crystal & space group & system & method & remark & highest-frequency Γ mode without LO–TO splitting [cm⁻¹] \\
\hline
cubic Cr₃Ni & #223 & - & DFT-PBEsol & without LO-TO splitting & 302 \\
tetragonal Mo₄Nb₃W & #123 & - & DFT-HSE06 & without LO-TO splitting & 270 \\
cubic Ni₂Si & #225 & constrained to the Pd₂Si lattice & DFT-PBEsol & without LO-TO splitting & 261 \\
cubic BeCaFeO₆Sr & #216 & - & DFT-PBEsol & without LO-TO splitting & 799 \\